First-principles data

Within HISS, H-decorated O vacancy near the interface of amorphous La2O3 on amorphous SiO2 (distance from interface 1 into the amorphous La2O3: 0.5 Å) (remark: one site in one model; a metastable level in HSE06; the passivant doesn't stay bonded at the defect; a nearby site is lower; a lower state of another sort isn't counted; includes a wider rearrangement of the stack; an unsure charge correction; the same calculation in HSE06 missed its lab check) is found to have a transition level above valence band of amorphous La2O3 (+3/+2) of 2.12 eV.